First-principles data

At the HSE06+BSE level, β-tridymite silicon(IV) oxide (P63/mmc) (+2.4% [1-100]/[0001] shear strain) shows an Eb (lowest direct exciton) of 1.378 eV and a refractive index at 589 nm including excitonic effects of 1.496. Experimentally, unstrained SiO2 (tridymite, P63/mmc) has a refractive index of 1.47 (high-temperature polymorph). Experimentally, unstrained SiO2 (α-quartz, P3121) has an exciton binding energy of 0.6 eV (single crystal, approximate, absorption edge minus first exciton peak).
According to HSE06 hybrid DFT, Cd4SSe2Te (P-4m2) (uniaxial strain ∥ [001]: +1%, transverse dimensions constant) has an average nearest-neighbor distance of 2.661 angstrom, a distance from cadmium to the closest atom in its first coordination shell of 2.592 angstrom and a longest Cd–neighbour distance in the first coordination sphere of 2.813 angstrom.